We ran r²SCAN on the (110) facet of HfTi₄MoN₆ in C2/m (film 8.6 angstroms in thickness) and found that its D(E) averaged from about 0.2 eV below to about 0.2 eV above E_F is 0.443 states/eV per atom. When a (100) film of Ta3W2Mo (about 8 Å thick (on the ordered crystal's own axes), with Ru for the outermost W) is calculated with GGA-PBEsol, the D(E) averaged from about 0.2 eV below to about 0.2 eV above E_F is 0.985 states/eV per atom. When the (110) facet of BaYPt₂ in P4/mmm (film 10.1 angstroms in thickness) is calculated with r²SCAN (remark: doubtful), the D(E) averaged from about 0.2 eV below to about 0.2 eV above E_F is 0.474 states/eV per atom. We ran r2SCAN+SOC on the (101) facet of Ca₂Pd₃ in P4/mbm (film 10.7 angstroms in thickness) and found that its D(E) averaged from about 0.2 eV below to about 0.2 eV above E_F is 0.358 states/eV per atom. When Pt₃Cu₄ in I4/mmm is calculated with HSEsol, the D(E) averaged from about 0.2 eV below to about 0.2 eV above E_F is 0.339 states/eV per atom. We ran GGA-PBEsol on the (110) facet of YPdGe₂ in P2₁/m (film 8.6 angstroms in thickness) and found that its D(E) averaged from about 0.2 eV below to about 0.2 eV above E_F is 0.496 states/eV per atom. When the (100) facet of Y₃Ag₈ in C2/m (film 9.1 angstroms in thickness) is calculated with HSE, the D(E) averaged from about 0.2 eV below to about 0.2 eV above E_F is 0.471 states/eV per atom. We ran GGA-PBEsol on the (001) surface of NaNdO2 in I41/amd (5.3 Å film) and found that its D(E) averaged from about 0.2 eV below to about 0.2 eV above E_F is 2.616 states/eV per atom, its spin polarisation in the vicinity of the Fermi level is 100 % and its maximum local spin moment is 2.855 μB. We ran HSE on the (100) facet of FeIrPt₆ in I4/mmm (film 7.7 angstroms in thickness) and found that its D(E) averaged from about 0.2 eV below to about 0.2 eV above E_F is 0.520 states/eV per atom, its spin polarisation in the vicinity of the Fermi level is -24.60 % and its maximum local spin moment is 3.805 μB. When Mg₄In₃Ga₂ in C2/m is calculated with HSE, the D(E) averaged from about 0.2 eV below to about 0.2 eV above E_F is 0.363 states/eV per atom. We ran r2SCAN+SOC on the (001) facet of Pd₃CuZn in Cmcm (film 6.1 angstroms in thickness) and found that its D(E) averaged from about 0.2 eV below to about 0.2 eV above E_F is 0.504 states/eV per atom. We ran r²SCAN on the (110) facet of RhPtNiGa in F-43m (film 6.3 angstroms in thickness) and found that its D(E) averaged from about 0.2 eV below to about 0.2 eV above E_F is 0.614 states/eV per atom, its spin polarisation in the vicinity of the Fermi level is -51.10 % and its maximum local spin moment is 1.065 μB. We ran r²SCAN on the (101) facet of Sc₃Zn₂In in P4/mmm (film 9.5 angstroms in thickness) and found that its D(E) averaged from about 0.2 eV below to about 0.2 eV above E_F is 0.894 states/eV per atom. We ran r²SCAN on the (100) surface of BaAg3Sn in I4mm (7.4 Å film) and found that its D(E) averaged from about 0.2 eV below to about 0.2 eV above E_F is 0.535 states/eV per atom. We ran GGA-PBEsol on the (010) surface of Sc2Pt4AlGe in Amm2 (8.8 Å film) and found that its D(E) averaged from about 0.2 eV below to about 0.2 eV above E_F is 0.426 states/eV per atom. When Rb₂NbCl₆ in Fm-3m is calculated with rMS-RPBEl, the D(E) averaged from about 0.2 eV below to about 0.2 eV above E_F is 1.232 states/eV per atom.